First-principles data

Calculations on Hf2RhCu3 [P4mm] with PBEsol yield a compression modulus of 164 GPa. With HSE06, we obtain for LaAl2Sb [P4/mmm] a compression modulus of 62 GPa. Calculations on MgZr3O [Pm-3m] with MACE-MPA-0 (machine-learned potential) yield a compression modulus of 117 GPa. Calculations on Hf3Cu2Zn [P4/mmm] with PET-OMat-S (machine-learned potential) yield a compression modulus of 119 GPa. Calculations on WV4C5 [P-6m2] with MACE-MPA-0 (machine-learned potential) yield a compression modulus of 350 GPa. Calculations on Cd2Al2SiGeN6 [P1] with PBEsol yield a compression modulus of 184 GPa. With PBEsol, we obtain for Ca2Co2Ge2C [C2/m] a compression modulus of 88 GPa. Calculations on Sc3AlSi2 [Immm] with SevenNet-0 (machine-learned potential) yield a compression modulus of 88 GPa. Calculations on LaScV2O8 [I-4m2] with PBEsol yield a compression modulus of 128 GPa. With PET-OMat-S (machine-learned potential), we obtain for HfZrTi2Si4 [Pm] a compression modulus of 144 GPa. Calculations on YScIn2N4 [I4/mmm] with PET-OMat-S+D3(BJ) (machine-learned potential) yield a compression modulus of 169 GPa. With MACE-MPA-0 (machine-learned potential), we obtain for Ag2NiSi [P63/mmc] a compression modulus of 100 GPa. Calculations on Pt10PbGe [P-1] with PBEsol yield a compression modulus of 223 GPa. Calculations on Sc4AlGaN2 [P-6m2] with PBEsol yield a compression modulus of 114 GPa. With PBEsol, we obtain for MoSiSb [I4mm] a compression modulus of 143 GPa. Calculations on Rb2SnGeSbBi [Cm] with PET-OMat-S+D3(BJ) (machine-learned potential) yield a compression modulus of 24 GPa. Calculations on Ag2AlBSe4 [I-4] with r2SCAN yield a compression modulus of 68 GPa. With SevenNet-l3i5 (machine-learned potential), we obtain for Ti4CuAl3 [P3m1] a compression modulus of 101 GPa. With PBEsol, we obtain for antiperovskite Sr3SnO [Pm-3m] a compression modulus of 49 GPa. With r2SCAN, we obtain for Pd4Al7In [P-43m] a compression modulus of 117 GPa. With PET-MAD-S 1.6+D3(BJ) (machine-learned potential), we obtain for Rb4TeHI [I4mm] a compression modulus of 13 GPa. With PBEsol, we obtain for IrZnGa [P-62m] a compression modulus of 175 GPa. Calculations on In2Se5 [I4/m] with MACE-MPA-0 (machine-learned potential) yield a compression modulus of 13 GPa. Calculations on Rh2PtCuAl4 [C222] with MACE-MPA-0 (machine-learned potential) yield a compression modulus of 172 GPa.